Computed values

formula  case  theory  remark  result
pristine Ru(0001)  dicarbonyl(cyclopentadienyl)(ethyl)ruthenium adsorbed on a full inhibitor layer of acetylacetone (enol) (bound by Hacac → C5H7O2* + ½ H2; 2.5 per nm²), less one molecule per cell,, surface cell area 1.57 nm²  r²SCAN+rVV10  not checked against measurements; it binds more strongly between the inhibitors  non-dissociative adsorption energy (negative if bound) -0.92 eV
(101) surface of α-cristobalite SiO2 with 4.9 Q³ silanols/nm²  band of the antisymmetric C-H stretch of CH3 bonded to N (the lower in wavenumber of 2 such; 5 modes per cell) at the reacting site before the step O-Hf(C5H5)(NMe2)2* → O-HfH(C5H5)(NMe2)* + MeN=CH2 (earlier: HfCp(NMe2)3 binds at O-H and loses NMe2 as HNMe2), 1.6 nm² surface cell  r²SCAN+rVV10  such values missed their lab check in r2SCAN+rVV10  intensity-weighted ⟨ν̃_harm⟩ 3005 cm⁻¹; Morse-corrected vibrational frequency 2873 cm⁻¹; harmonic band position after H → D exchange 2225 cm⁻¹
Zn in place of Li at the 180° domain wall on (11-20) in R3c LiNbO3  the Y wall, charge +1, defect at (0.25, 0.25, 0.25) of the non-polar parent's rhombohedral cell, one defect per 82 Å² of wall  r²SCAN on r²SCAN+rVV10 geometries  not checked against measurements  barrier to domain-wall motion in the defect-free reference, same wall area 0.214 eV
an isolated pair of neutral F and Mo atoms  lowest electronic state found, head-on collision, by centre-of-mass energy  scalar-relativistic ωB97M-V  not checked against measurements  r_min at 1000 eV 0.4551 angstrom; r_min at 3000 eV 0.2976 angstrom